Computed values

We ran ωB97M(2) with measured sublimation enthalpies on the reaction Ru(cod)(CO)3(g) + 2 chd(g) → Ru(s) + 10/3 C6H6(g) + 3 CO(g) + 4 H2(g) (chd: 1,3-cyclohexadiene, cod: 1,5-cyclooctadiene) (remark: the same calculation in ωB97M-V missed its lab check) and found that its enthalpy change of the reaction at 298 K is 1.61 eV. We ran ωB97M-V with measured sublimation enthalpies on the reaction Mo(C6H6)(CO)3(g) + 3/2 H2O2(g) → Mo(s) + C6H6(g) + 3 CO2(g) + 3/2 H2(g) (remark: this method missed its lab check) and found that its enthalpy change of the reaction at 298 K is -6.35 eV.